| compound | space group | functional | lowest zone-center optical phonon frequency (negative if imaginary) [cm⁻¹] |
|---|---|---|---|
| InGa3AsSb3 | Cm, No. 8 | PET-MAD-S 1.6 (machine-learned potential) | 28.62 |
| FeIr3Zn2 | Cmmm, No. 65 | DFT (PBEsol) | 42.65 |
| Sr6MgAg | I4/mmm, No. 139 | MACE-MPA-0 (machine-learned potential) | 35.27 |
| Co2PtNi2 | I4/mmm, No. 139 | EAM (force field) | 87.69 |
| CdZn4SSe4 | I-4m2, No. 119 | PET-MAD-S 1.6 (machine-learned potential) | 40.84 |
| TaRh2Ni | I4/mmm, No. 139 | DFT (PBEsol) | 153.5 |
| Hf2Ir | I4/mmm | DFT (PBEsol) | 115.7 |
| NiCuAl | Cmcm, No. 63 | DFT (PBEsol) | 90.95 |